DFT results

Task: estimate the DFT (r2SCAN) result for Cd2PdNpO6 in C2/m.
Answer: calculated minimum direct energy gap 1.15 eV and calculated SOC-corrected band gap 1.03 eV

Q: What does hybrid DFT (HSE06) give for FeP5O15 in P21/m?
A: The calculated minimum direct energy gap is 2.51 eV.

Q: What does hybrid DFT (HSE06) give for Hf2N2S in P-3m1?
A: The calculated minimum direct energy gap is 2.99 eV, the calculated SOC-corrected band gap is 1.76 eV and the calculated smallest direct gap including spin–orbit coupling (SOC) is 3.00 eV.

Q: What does r²SCAN+rVV10 give for C4H14Br2N2O in C2/c?
A: The calculated minimum direct energy gap is 5.25 eV.

Task: estimate the hybrid DFT (HSE06) result for Ca2LaGeS4Cl3 in Cmc21.
Answer: calculated minimum direct energy gap 3.78 eV and calculated SOC-corrected band gap 3.58 eV

Q: What does DFT (r2SCAN) give for CeOF2 in P4/mmm?
A: The calculated minimum direct energy gap is 2.08 eV.

Task: estimate the hybrid DFT (HSE06) result for YAg5Te4 in Immm.
Answer: calculated minimum direct energy gap 0.73 eV, calculated SOC-corrected band gap 0.62 eV and calculated smallest direct gap including spin–orbit coupling (SOC) 0.62 eV

Q: What does hybrid DFT (HSE06) give for Na2Pd(OH)6 in P-3?
A: The calculated minimum direct energy gap is 3.95 eV and the calculated SOC-corrected band gap is 3.92 eV.

Task: estimate the hybrid DFT (HSE06) result for Ca3B2N4 in C2/m.
Answer: calculated minimum direct energy gap 4.39 eV and calculated SOC-corrected band gap 3.91 eV

Q: What does hybrid DFT (HSE06) give for CsLi2HoI6 in R-3 (remark: 4f levels left out)?
A: The calculated minimum direct energy gap is 4.55 eV, the calculated SOC-corrected band gap is 3.98 eV and the calculated smallest direct gap including spin–orbit coupling (SOC) is 4.16 eV.

Task: estimate the DFT (r2SCAN) result for Sr2Cu2HfSe5 in C2/m.
Answer: calculated minimum direct energy gap 0.51 eV and calculated SOC-corrected band gap 0.24 eV

Q: What does hybrid DFT (HSE06) give for Hg2ReO5(OH) in Cm?
A: The calculated minimum direct energy gap is 3.87 eV, the calculated SOC-corrected band gap is 3.76 eV and the calculated smallest direct gap including spin–orbit coupling (SOC) is 3.84 eV.

Task: estimate the hybrid DFT (HSE06) result for Fe(SeO3)2 in P21/c.
Answer: calculated minimum direct energy gap 1.38 eV

Q: What does hybrid DFT (HSE06) give for KTaOI4 in C2?
A: The calculated minimum direct energy gap is 1.70 eV, the calculated SOC-corrected band gap is 1.59 eV and the calculated smallest direct gap including spin–orbit coupling (SOC) is 1.59 eV.

Task: estimate the hybrid DFT (HSE06) result for C14H13NO7 in P21.
Answer: calculated minimum direct energy gap 3.45 eV and calculated SOC-corrected band gap 3.38 eV

Task: estimate the hybrid DFT (HSE06) result for TlH2F3 in C2/c.
Answer: calculated minimum direct energy gap 5.84 eV, calculated SOC-corrected band gap 5.60 eV and calculated smallest direct gap including spin–orbit coupling (SOC) 5.62 eV

Q: What does hybrid DFT (HSE06) give for Li2SrPbSb2 in P-3m1?
A: The calculated minimum direct energy gap is 1.20 eV, the calculated SOC-corrected band gap is 0.23 eV and the calculated smallest direct gap including spin–orbit coupling (SOC) is 0.34 eV.

Task: estimate the hybrid DFT (HSE06) result for Ca2UPuN4 in P2/m.
Answer: calculated minimum direct energy gap 0.55 eV

Q: What does hybrid DFT (HSE06) give for C14H18F6N2O2 in P-1?
A: The calculated minimum direct energy gap is 5.69 eV and the calculated SOC-corrected band gap is 5.63 eV.

Q: What does hybrid DFT (HSE06) give for BaMnGe2S6 in C2/c?
A: The calculated minimum direct energy gap is 2.59 eV.

Task: estimate the hybrid DFT (HSE06) result for CsP5 in Pmc21.
Answer: calculated minimum direct energy gap 2.12 eV and calculated SOC-corrected band gap 2.11 eV

Q: What does hybrid DFT (HSE06) give for C5H9BCl3CuNO3 in Cc?
A: The calculated minimum direct energy gap is 3.42 eV.

Task: estimate the hybrid DFT (HSE06) result for Li4FeGeO6 in C2.
Answer: calculated minimum direct energy gap 1.82 eV

Q: What does hybrid DFT (HSE06) give for RbMn2PuBr8 in P-3?
A: The calculated minimum direct energy gap is 3.20 eV.